Computed values

Crystal & Space group & Case & Functional & Remark & Result \\
\hline
RhRuS4 & P21/c & - & r²SCAN & - & computed energy band gap 0.00 eV \\
Gd7ScNb8O32 & C2 & - & HSE06 & - & computed E_g (with SOC) 5.15 eV \\
GeSbTe3 & R-3 & - & r2SCAN+rVV10 & - & hydrogenic acceptor level depth E_A − E_V 9.0 meV; orbit radius of an acceptor-bound hole in the hydrogenic model 22.0 angstrom; hydrogenic donor binding energy 1.4 meV; donor Bohr radius 153.6 angstrom; static permittivity ε_s in the screened Coulomb potential of a point charge 34.1 \\
Y3PtAg2 & P4/mmm & - & r²SCAN & - & magnetic moment per atom 0.00 μB/atom \\
BaSr4O5 & I4/m & - & r²SCAN & - & ρ_calc 5.24 g/cm³; ΔE vs. competing phases 20 meV atom⁻¹; cohesive energy (E_coh) 5.25 eV per atom \\
Ba3Sr4O7 & Immm & - & G0W0 with the Bethe-Salpeter equation (from r2SCAN) & - & computed optical band gap (G0W0-BSE) 4.00 eV; lowest direct exciton energy (G0W0+BSE) 4.02 eV; computed E_b of the optical-gap exciton 0.51 eV \\
AgMg2AlTe4 & I-42m & (110) slab & r2SCAN+rVV10 & - & surface formation energy 0.46 J m-2 \\
Hf3P & P42/n & - & r²SCAN & - & G-modulus 81 GPa; tensile modulus 205 GPa \\
GaSiO3 & P21 & - & r2SCAN+rVV10 & - & ρ_calc 3.38 g/cm³; ΔE vs. competing phases 122 meV atom⁻¹; cohesive energy (E_coh) 5.68 eV per atom \\
Ho2CF2 & P-3m1 & - & r2SCAN+rVV10 & - & enthalpy of formation -2.80 eV per atom \\
BaTb2MgO5 & Pnma & - & HSE06 & 4f levels left out & computed smallest direct band-gap energy E_g,dir 4.96 eV \\
ScAsTe3 & P21/m & - & r2SCAN+rVV10 & - & cell volume per atom 30.1 Å^3/atom \\
Pr3ScCo8As8 & P4/mmm & - & r²SCAN & - & enthalpy of formation -0.68 eV per atom \\
ZrZn3 & P63/mmc & (0001) slab & r²SCAN & - & surface formation energy 1.55 J m-2 \\
AgHg2InTe4 & I-42m & neutral Hg vacancy defect, Hg-rich chemical potentials & r2SCAN+rVV10 & - & defect formation energy 0.95 eV \\
In8TiSi7O28 & Cm & non-spin-polarized & B3LYP & - & cell volume per atom 12.5 Å^3/atom \\
ThTcBr & R-3m & - & r2SCAN+rVV10 & - & ρ_calc 8.18 g/cm³; ΔE vs. competing phases -37 meV atom⁻¹; cohesive energy (E_coh) 5.78 eV per atom; N(E_F) 0.62 per eV per atom \\
rubidium aluminate & Fd-3m & - & HSE06 & - & computed smallest direct band-gap energy E_g,dir 5.09 eV; computed E_g (with SOC) 5.09 eV \\
PbIr2O6 & P-31m & - & r²SCAN & - & enthalpy of formation -0.92 eV per atom \\
Ag16HgGa8Al7Te32 & I-4 & - & r2SCAN+rVV10 & - & magnetic moment per atom 0.00 μB/atom \\
Ti2V2C3 & R-3m & neutral C vacancy defect & r²SCAN & - & total magnetic moment difference (cell with one vacancy minus perfect cell) 0.00 μ_B \\
Bi3OTe3 & P63/m & - & r2SCAN+rVV10 & - & elongation of the equilibrium morphology 1; equilibrium crystal shape (ECS) flatness 1.2; percentage of total facet area from the dominant form in the equilibrium morphology 52 %; weighted surface energy γ̄ (Wulff shape) 0.34 J m-2; 5 nm particle formation energy -0.304 eV per atom; ECS sphericity 0.95 \\
ScGaN2 & Pna21 & - & derived from a search for surface states (r2SCAN) & may differ on a face or cut of like energy & surface band gap as a percentage of the bulk gap at the semi-local level 68 % \\
C5H8O4 & P21/c & N replacing O & the study of a defect (r2SCAN+rVV10, along one configuration coordinate) & - & Huang-Rhys factor of the defect 5.6; room-temperature linewidth of the acceptor emission band 0.607 eV \\